First-principles data

crystal  case  theory  remark  In, Ga and H hyperfine-induced ESR width (SD of the full spectrum about its centre) [mT]  second-moment width √M_2 of the full In, Ga and H ESR hyperfine envelope omitting the nucleus with the largest share of M_2 [mT]  spin PR (fraction of the ~170-atom supercell)
amorphous In-Ga-Zn oxide (In:Ga:Zn = 2:3:1)  O vacancy (charge +1; the missing O was bonded to 1 In, 1 Ga and 1 Zn; nearest metals In at 1.9 Å, Zn at 2.3 Å, Ga at 2.6 Å, In at 3.0 Å and In at 3.2 Å)  DFT-r2SCAN  not checked against measurements; a learned potential made the glass; this form is never the stable one in HSE06  684.0  14.1  0.024